Simulation summary

According to LAK on r²SCAN geometries, an O atom (bonded to 1 Ga and 2 Zn at 1.88 to 1.89 Å) in amorphous Ga-Zn oxide (Ga:Zn = 1:2) (defect-free, quenched sample 6) (remark: such values missed their lab check; a learned potential made the glass; the sign means little, as η is near 1) has a nuclear quadrupole coupling constant C_Q of ¹⁷O of 3.44 MHz. At the DFT (r2SCAN) level, an O atom (bonded to 1 In and 3 Ga; to 1 In and 2 Ga without the defect; 3.79 Å from the defect) at an O vacancy with two H 3.9 and 4.1 Å away (charge 0; as two H on metals; the missing O was bonded to 3 Ga; the metals nearest to the vacant site are Ga at 2.1 Å, Ga at 2.1 Å, Ga at 2.8 Å, Ga at 2.9 Å and Ga at 2.9 Å) in a-InGaO (In:Ga = 1:5) (remark: such values missed their lab check; a learned potential made the glass; includes a lasting rearrangement of the glass) shows a nuclear quadrupole coupling constant C_Q of ¹⁷O of -2.49 MHz and an asymmetry η_Q of the quadrupole coupling tensor of 0.45. At the PBEsol on r²SCAN geometries level, a lithium dopant on a molybdenum site in trimolybdenum silicide in Pm-3n, #223 (remark: not checked against measurements) shows a Li impurity formation energy, referenced to bulk Li and bulk Mo of 1.24 eV. According to binary-encounter-Bethe (BEB) theory on G0W0 levels//ωB97X-D3(BJ), gaseous AlH(CF3) (name: hydrido(trifluoromethyl)aluminium) (remark: not checked against measurements) has a total electron-impact ionization cross section Q_ion(70 eV) of 8.28 Å², a total electron-impact ionization cross section Q_ion(100 eV) of 8.44 Å², a total electron-impact ionization cross section Q_ion(200 eV) of 7.25 Å², a total electron-impact ionization cross section Q_ion(500 eV) of 4.58 Å² and a total electron-impact ionization cross section Q_ion(1000 eV) of 2.87 Å². At the LAK on r²SCAN geometries level, CdTe (F-43m) with N on 3.12% of the Te sites (4.5×10²⁰ cm⁻³) (periodic array of neutral dopants, at the undoped r2SCAN+rVV10 lattice, no spin-orbit coupling) (remark: the same calculation in HSE06 missed its lab check) shows a Burstein–Moss shift ΔE_BM (undoped host, rigid bands, same hole concentration) of 0.250 eV, a hole optical mass from rigid-band filling of the pure host to the same carrier concentration of 0.619 m₀ and a rigid-band unscreened plasma energy of the pristine host at equal hole density of 1.00 eV. At the r²SCAN+rVV10 level, the band of the antisymmetric deformation of CH3 bonded to Ga and Mo (the higher in wavenumber of 2 such; one mode per cell) at the reacting site after the step GaMe3 → GaMe2* + Me* on clean Mo(110) surface (cell covering 1.1 square nanometres) (remark: not checked against measurements; the product may have lower forms) shows an IR band intensity per simulation cell (electric field along the surface normal) of 0.8 km/mol. At the ωB97M-V//r²SCAN+rVV10 level, the reaction Hf* + 4 F* + 4 HI(g) → HfI4(g) + 4 HF(g) at the added Hf atom (originally bonded to 6 F) on (100) HfF4 with one additional HfF4 unit (simulation cell with a 1.52 nm² cross-section parallel to the surface) (remark: r2SCAN+rVV10 missed its lab check on which materials etch) shows a total reaction energy per atom removed of 3.53 eV. At the hybrid DFT (HSE06) level, the arsenic vacancy near the interface between Al2O3 and Ga-terminated GaAs(001) (1.7 Å below interface 1 on the GaAs side, top Al2O3/cation-terminated GaAs(001) interface) (remark: one site in one model; one charge is only metastable; the defect moves or rebonds away from this site; includes a wider rearrangement of the stack; this method missed its lab check) shows an E_t − E_v (-1/-2), GaAs of 2.08 eV and an E_t − E_v (-1/-3), GaAs of 1.34 eV.